Calculations on ordered W₀.₇₅Mo₀.₂₅S₂ (space group P6̄m2, #187) with HSE06+D3 yield a net magnetization of 0.00 μB per atom.

Calculations on AgMg₃PdVO₄(PO₄)₂ (space group C2/c, #15) with r²SCAN+rVV10 yield a mean atomic volume of 11.2 Å^3/atom.

Calculations on BaPtGe (space group P2₁3, #198) with r2SCAN yield a calculated density of 8.59 g/cm³, a formation energy ΔEcp relative to the most competing phases of -177 meV/atom, a cohesive energy Ec of 4.89 eV per atom and a D(EF) of 0.20 per eV per atom.

Calculations on ThRh₂As (space group Cmcm, #63) with r²SCAN+rVV10 yield a calculated density of 11.24 g/cm³, a cohesive energy Ec of 6.25 eV per atom and a D(EF) of 0.668 per eV per atom.

Calculations on Cs₂LiCuTe₂ (space group Ibam, #72) with r²SCAN+rVV10 yield a net magnetization of 0.00 μB per atom.

Calculations on Ca3(BO3)P (space group P63/mmc) with r2SCAN yield an incompressibility of 72 GPa.

With r2SCAN, we obtain for La3O4I (space group P4/mmm) an elastic shear modulus of 28.4 GPa and a modulus of elasticity of 73.1 GPa.

With r²SCAN+rVV10, we obtain for the (01-11) surface of TbYSb2 (space group P-3m1) an electron work function of 3.11 eV.

With r2SCAN, we obtain for Mo₈AlSi₁₅ (space group P4mm, #99) an elastic shear modulus of 183 GPa and a modulus of elasticity of 427 GPa.

With PBEsol, we obtain for HfCu6Ga4Al2 (space group Immm) a net magnetization of 0.00 μB per atom.

Calculations on the double perovskite La₂MgTiO₆ (112̄) surface with r2SCAN (remark: perhaps lowered by a distortion) yield a γ_surf of 1.21 J/m2.

Calculations on Hf₇AsO₁₆ (space group P1, #1) with r2SCAN yield a calculated density of 9.47 g/cm³, a formation energy ΔEcp relative to the most competing phases of 44 meV/atom and a cohesive energy Ec of 7.32 eV per atom.

With G0W0 from r²SCAN, we obtain for LiSr₂Nd₆Al₃O₁₆ (space group P4/mmm, #123) (remark: 4f levels left out) a smallest vertical quasi-particle gap at the G₀W₀ level with an r²SCAN reference of 4.67 eV and a r2SCAN-based G0W0 direct–fundamental gap difference of 0.00 eV.

With r²SCAN+rVV10, we obtain for ordered K₀.₅Li₀.₅Sn (space group P1̄, #2) an incompressibility of 16 GPa.

With r²SCAN+rVV10, we obtain for In₃SbAs₂ (space group Cmc2₁, #36) an enthalpy of formation of -0.29 eV per atom.

Calculations on GaN (space group P4₂/mnm, #136) with HSE06 yield a calculated minimum direct band gap of 3.19 eV and a calculated electronic band gap Eg with SOC included of 3.19 eV. Experiment gives GaN (P63mc) a band gap of 3.44 eV (direct). Experiment gives GaN (wurtzite, P63mc) a band gap of 3.42 eV.